[rev-vdW-DF2] Hf₃S₅Te (R3, no. 146): hole effective mass (harmonic mean over directions) = 0.389 m₀
[r2SCAN+D3(BJ)] Mo₄WS₁₀ (Cm, no. 8): hole effective mass (harmonic mean over directions) = 0.703 m₀
[LAK] Sr2AlGeAs (P21/m): hole effective mass (harmonic mean over directions) = 0.238 m₀
[DFT (PBEsol)] HgCd₅S₂Se₄ (P1, no. 1): hole effective mass (harmonic mean over directions) = 0.113 m₀, ΔE_mix vs. Cc Cd₃SSe₂ and Cc Hg₃SSe₂ = 4.070 meV per atom
[rVV10] NbVO5 (Pmn21): hole effective mass (harmonic mean over directions) = 2.230 m₀, G_Hill = 42.14 GPa, aggregate Young's modulus Y (VRH) = 113.3 GPa, maximum phonon frequency at Γ (simulation cell) = 943.8 cm-1, VRH Poisson's ratio = 0.344, longitudinal sound speed in the polycrystalline material = 6.705 km/s
[DFT-LDA] CdZnLi₈N₄ (P2/m, no. 10): hole effective mass (harmonic mean over directions) = 1.176 m₀
[rVV10] Pt₂Hf₂S₃Se₅ (Cm, no. 8): hole effective mass (harmonic mean over directions) = 0.513 m₀, G_Hill = 21.64 GPa, aggregate Young's modulus Y (VRH) = 55.23 GPa, VRH Poisson's ratio = 0.276
[SCAN] Li6TaBiO8 (Fmm2) (remark: doubtful): hole effective mass (harmonic mean over directions) = 2.679 m₀
[rVV10] Cu₂K₂Si₃C (I4mm, no. 107): hole effective mass (harmonic mean over directions) = 0.714 m₀
[r2SCAN meta-GGA] Al₂CuPSe₂ (F222, no. 22): hole effective mass (harmonic mean over directions) = 0.550 m₀, G_Hill = 36.43 GPa, aggregate Young's modulus Y (VRH) = 94.65 GPa, VRH Poisson's ratio = 0.299, longitudinal sound speed in the polycrystalline material = 5.638 km/s, speed of sound (shear waves, polycrystal) = 3.018 km/s
[WC] Sc2NbVO8 (Amm2) (remark: doubtful): hole effective mass (harmonic mean over directions) = 2.490 m₀
[r2SCAN meta-GGA] ZrHf₃O₈ (Pm, no. 6): hole effective mass (harmonic mean over directions) = 1.091 m₀, median energy of optical transitions = 9.180 eV, ΔE_mix vs. Pnma HfO₂ and Pnma ZrO₂ = 0.828 meV per atom
[r2SCAN meta-GGA] SnHgCs₂Te₄ (I4̄2m, no. 121): hole effective mass (harmonic mean over directions) = 0.598 m₀
[AM05] ZnLiNaSe₂ (C2/m, no. 12) (remark: doubtful): hole effective mass (harmonic mean over directions) = 0.590 m₀
[SCAN+rVV10] SnGe₂SiTe₄S₄ (P2, no. 3): hole effective mass (harmonic mean over directions) = 0.784 m₀
[DFT (PBEsol)] Ag₂ScYSr₂S₂Se₄ (C2/m, no. 12): hole effective mass (harmonic mean over directions) = 0.365 m₀, G_Hill = 31.38 GPa, aggregate Young's modulus Y (VRH) = 79.62 GPa, maximum phonon frequency at Γ (simulation cell) = 273.6 cm-1, ΔE_mix vs. Cmcm SrYAgSSe₂ and Cmcm SrScAgSSe₂ = 1.410 meV per atom, VRH Poisson's ratio = 0.269